crystal & space group & system & theory & remark & result \\
\hline
Ag$_{2}$STe & Cmc2$_{1}$ & (100)-oriented surface, thickness t = 6.7 Å & HSE & - & electron affinity 3.9 eV \\
InIrMg$_{2}$O$_{6}$ & R3 & neutral V$_\text{Mg}$ center (site 2 of 2), 40-atom supercell & r²SCAN & not the ground state; doubtful & cell spin magnetic moment 10 μB \\
Al$_{3}$InP$_{4}$ & P-4m2 & neutral In$_\text{Al}$ center (site 1 of 4), 32-site supercell, all Δμ = 0 relative to the elemental phases & LDA & doubtful: it includes the strain energy of another functional's geometry & formation enthalpy 0.7 eV \\
BaCuPt & P-6m2 & - & r²SCAN & - & density of electronic states g(E) within roughly 0.4 eV on either side of the Fermi level 0.401 states/eV per atom \\
AlCaIr$_{2}$Nb & I-4m2 & (100)-oriented surface, thickness t = 8.3 Å & GGA-PBEsol & - & work function φ 3.9 eV \\
F$_{6}$NiRh & R-3 & Mg$_\text{Ni}$ center, on 1 of 4 sublattice sites & r²SCAN & - & cell spin magnetic moment 10 μB; largest local spin magnetic moment μ$_{spin}$ 1.804 μB \\
HfS2Br2 & C2/m & sheet, 2 layers & LDA & - & ionization energy 6.2 eV \\
Ga$_{12}$Mn & Im-3 & (001)-oriented surface, thickness t = 11.2 Å & GGA-PBEsol & - & work function φ 4.1 eV \\
C$_{4}$Si$_{3}$W & Fmm2 & - & r2SCAN+rVV10 & - & calculated energy band gap 0.0 eV \\
CoNi$_{4}$Si$_{10}$ & I4/m & (100)-oriented surface, thickness t = 8.5 Å & HSE & - & density of electronic states g(E) within roughly 0.2 eV on either side of the Fermi level 0.203 states/eV per atom \\
CuInMg$_{4}$ & C2/c & Sn$_\text{Mg}$ center (13-fold site), on 1 of 16 sublattice sites & MS1 & - & density of electronic states g(E) within roughly 0.4 eV on either side of the Fermi level 0.376 states/eV per atom \\
GeLi$_{2}$O$_{5}$V & P4/nmm & Mg$_\text{Li}$ center, doped with 12.5% magnesium & HSE & doubtful & calculated largest energy gap near the Fermi level 1.970 eV \\